According to r2SCAN+SOC, MgRh₂Zn₂(100) surface (space group P4/mbm, tetragonal) (film 13.8 angstroms in thickness) has a density of states N(E) averaged over approximately EF ± 0.2 eV of 0.406 states/eV per atom.
At the DFT-HSE06 level, PdNiIn₂Bi(112̄0) surface (space group P3m1, trigonal) (film 8.9 angstroms in thickness) shows a workfunction of 4.26 eV.
At the DFT-HSE06 level, PtAg₂(100) surface (space group P2/m, monoclinic) (film 13.8 angstroms in thickness) (remark: doubtful: it includes the strain energy of another functional's geometry) shows a surface energy per unit area of 0.95 J/m2.
At the DFT-PBEsol level, the (110) surface of ZrNbMn2 (space group Fm-3m) (6.5 Å film) shows a calculated band gap of 0.00 eV.
At the MACE-MPA-0 (machine-learned potential) level, a neutral titanium monovacancy (V_Ti) (site 1 of 2) in Nb₂Ti₃C₅ (space group R3̄m, rhombohedral) (40-atom supercell, referenced to the pure elements) (remark: doubtful: the cell's symmetry or starting geometry may have kept it from a lower structure) shows a formation enthalpy of 6.98 eV.
According to DFT-PBEsol, FePtCu₂(110) surface (space group P4mm, tetragonal) (film 5.7 angstroms in thickness) has a surface energy per unit area of 2.14 J/m2.
According to MVS, the (0001) facet of Mg₃BN₃ (magnesium boron nitride) (space group P6₃/m, hexagonal) (film 8.9 angstroms in thickness) has an ionisation energy of 5.17 eV.
According to PET-MAD-S 1.6 (machine-learned potential), Sc₆Bi₃Te₂S (space group C2/m, monoclinic) has an aggregate shear-wave velocity VS of 2.381 km/s and an elastic-constant Debye temperature TD of 270.0 K.
According to DFT-HSE06, an iridium-on-antimony substitution (Ir_Sb) (3-fold site) in Sb₄Te₃ (space group R3̄m, rhombohedral) (1 of 16 replaced) has a calculated HOMO-LUMO gap of 0.040 eV.
According to MS0, K₂MnH₆ (space group Fm3̄m, cubic) (remark: doubtful) has an orientationally averaged effective hole mass (harmonic average) of 3.228 m0.
At the DFT-PBEsol level, ordered La₂S₀.₅Se₂.₅(100) surface (space group Immm, orthorhombic) (film 4.3 angstroms in thickness) shows a CBM depth below vacuum of 3.02 eV.
At the r2SCAN+rVV10 level, a molybdenum-on-cobalt substitution (Mo_Co) in Co₂ZrSi₂ (space group I4/mmm, tetragonal) (1 of 10 replaced) shows a ΔE_sub of 2.10 eV.